{"formula": "β-Si3N4(0001) termination carrying 6.0 NH2 + 6.0 NH per nm²", "case": "Si atom (in I3Si; bonded to 3 I, and to N of the surface) of the adsorbed product of the step N-H* + SiI4 → N-SiI3* + HI, coverage 0.67 per nm²", "xc": "r²SCAN ΔSCF on r²SCAN+rVV10 geometries", "remark": "not checked against measurements; the product may have lower forms", "Si 2p3/2 core-level shift with respect to Si bound to 4 I atoms in gaseous SiI4 [eV]": -2.15, "initial-state part of BE(Si 2p3/2) − BE(2p3/2 of Si bonded to 4 I in SiI4 gas) [eV]": -1.44, "final-state contribution to the Si 2p3/2 core-level shift relative to Si bonded to 4 I in gas-phase SiI4 [eV]": -0.71}
{"formula": "fluorinated wurtzite ZnO(0001), with 5.6 bridging F per nm²", "case": "Si atom (in C3H9Si; bonded to 3 C, and to F of the surface) of reacted SiMe3Cl (split into C3H9FSi (with F from the slab, with no bond to the surface) and Cl (on Zn)), coverage 0.92 per nm²", "xc": "HSE06 ΔSCF on r²SCAN+rVV10 geometries", "remark": "not checked against measurements; the slab has an unscreened polarization field; other products may be lower", "Si 2p3/2 core-level shift with respect to Si bound to 3 C and Cl in gaseous trimethylchlorosilane [eV]": 0.21}
{"formula": "unpassivated germanium (100) in the p(2×2) tilted-dimer structure", "case": "Si atom (in C4H12NSi; bonded to 2 H and N, and to Ge of the surface) of the adsorbed product of the step SiH2(NEt2)2 → SiH2(NEt2)* + NEt2*, coverage 0.78 per nm²", "xc": "r²SCAN ΔSCF on r²SCAN+rVV10 geometries", "remark": "not checked against measurements; the product may have lower forms", "silicon 2p3/2 core-level binding-energy shift relative to gas-phase BDEAS Si bonded to 2 H and 2 N [eV]": -1.18, "initial-state part of the Si 2p3/2 shift (relative to Si bonded to 2 H and 2 N in gaseous SiH2(NEt2)2) [eV]": 0.90, "final-state (screening) part of the Si 2p3/2 shift (relative to Si bonded to 2 H and 2 N in gaseous SiH2(NEt2)2) [eV]": -2.08}
{"formula": "gaseous chlorotrimethylsilane (SiMe3Cl)", "case": "Si atom (bonded to 3 C and Cl), isolated molecule", "xc": "CCSD(T) with a fixed core hole on r²SCAN+rVV10 geometries", "Si 2p3/2 core-level shift with respect to Si bound to 4 H atoms in gaseous SiH4 [eV]": -0.20}
{"formula": "bare (100) face of TiN", "case": "Si atom (bonded to 2 Cl, and to N and Ti of the surface) of intact adsorbed SiCl2, coverage 0.86 per nm²", "xc": "PBEsol ΔSCF on r²SCAN+rVV10 geometries", "remark": "not checked against measurements", "XPS chemical shift of Si 2p3/2 vs. Si bonded to 2 Cl in SiCl2(g) (adsorbate-free surface work function added) [eV]": -5.17}
{"formula": "clean Pt(111)", "case": "Si atom (in C2H6Si; bonded to 2 C, and to 2 Pt of the surface) of the adsorbed product of the step SiMe3* → SiMe2* + Me* (earlier: SiMe3(NMe2) dissociates at its bond to NMe2), coverage 0.94 per nm²", "xc": "PBEsol ΔSCF on r²SCAN+rVV10 geometries", "remark": "not checked against measurements; the program warned about the relaxation's electronic state; the product may have lower forms", "core-level Si 2p3/2 binding-energy shift (relative to Si bonded to N and 3 C in gaseous SiMe3(NMe2), after adding the adsorbate-free surface's work function) [eV]": -0.47}
{"formula": "HfO2 (amorphous, 6.7 surface OH per nm²)", "case": "Si atom (bonded to O and 3 C) of intact adsorbed SiMe3(OH), coverage 0.84 per nm²", "xc": "PBEsol ΔSCF on r²SCAN+rVV10 geometries", "remark": "not checked against measurements; one small patch, and a learned potential made the glass", "core-level Si 2p3/2 binding-energy shift (relative to Si bonded to O and 3 C in gaseous SiMe3(OH)) [eV]": -0.79}
{"formula": "Ir(111)-(2×2) with 0.25 ML of O in fcc sites", "case": "Si atom (in Br2Si; bonded to 2 Br, and to O and Ir of the surface) of reacted SiBr4 (split into Br2Si (on Ir and O) and 2 × Br (on Ir)), coverage 0.98 per nm²", "xc": "r²SCAN ΔSCF on r²SCAN+rVV10 geometries", "remark": "not checked against measurements; other products may be lower", "XPS chemical shift of Si 2p3/2 vs. Si bonded to 4 Br in SiBr4(g) (adsorbate-free surface work function added) [eV]": -3.37, "Si 2p3/2 binding-energy shift excluding final-state relaxation, with the pre-adsorption surface work function added (reference: Si bonded to 4 Br in gas-phase SiBr4) [eV]": -1.11, "final-state (FS) term of the Si 2p3/2 CLS (ref. Si bound to 4 Br in SiBr4 gas, adsorbate-free surface WF added) [eV]": -2.26}
{"formula": "GaN(10-10), with one F on each top Ga and one H on each top N", "case": "Si atom (in C3H9Si; bonded to 3 C, and to F of the surface) of reacted SiMe3Cl (split into C3H9FSi (with F from the slab, with no bond to the surface) and Cl (on Ga)), coverage 1.01 per nm²", "xc": "HSE06 ΔSCF on r²SCAN+rVV10 geometries", "remark": "not checked against measurements; other products may be lower", "Si 2p3/2 core-level shift with respect to Si bound to 3 C and Cl in gaseous trimethylchlorosilane [eV]": 0.12}
{"formula": "OH-terminated α-cristobalite SiO2(101) bearing 4.9 single Si–OH groups per square nanometer", "case": "Si atom (in C6H18SbSi2Sn; bonded to 3 C and Sb; one of 2 alike) of the adsorbed product of the step O-SnCl* + Sb(SiMe3)3 → O-Sn(Sb(SiMe3)2)* + SiMe3Cl (earlier: SnCl2 binds at O-H and loses Cl as HCl), coverage 0.61 per nm²", "xc": "PBEsol ΔSCF on r²SCAN+rVV10 geometries", "remark": "not checked against measurements; the product may have lower forms; less sure, as electrons probably drifted into a level that the hole pulls down", "core-level Si 2p3/2 binding-energy shift (relative to Si bonded to 3 C and Sb in gaseous Sb(SiMe3)3) [eV]": -0.16}
{"formula": "non-crystalline Al2O3 carrying 7.2 fluorine atoms per nm² of surface", "case": "Si atom (bonded to 2 H and 2 I) of intact adsorbed SiH2I2, coverage 0.90 per nm²", "xc": "r²SCAN ΔSCF on r²SCAN+rVV10 geometries", "remark": "not checked against measurements; one small patch, and a learned potential made the glass; the surface is metastable, as it has a lower form", "ΔBE(Si 2p3/2) vs. Si bonded to 2 H and 2 I in SiH2I2(g) [eV]": 0.09, "ΔE_B(Si 2p3/2), initial-state part (vs. Si bound to 2 H and 2 I in gas-phase SiH2I2) [eV]": 0.84, "final-state (relaxation) contribution to the Si 2p3/2 binding-energy shift vs Si bound to 2 H and 2 I in gaseous SiH2I2 [eV]": -0.75}
{"formula": "bare AlN(10-10)", "case": "Si atom (bonded to 3 H and N, and to N of the surface) of intact adsorbed SiH3(NMe2), coverage 1.08 per nm²", "xc": "HSE06 ΔSCF on r²SCAN+rVV10 geometries", "remark": "not checked against measurements; at best metastable, as a reacted form is lower", "core-level Si 2p3/2 binding-energy shift (relative to Si bonded to 3 H and N in gaseous SiH3(NMe2)) [eV]": -0.52}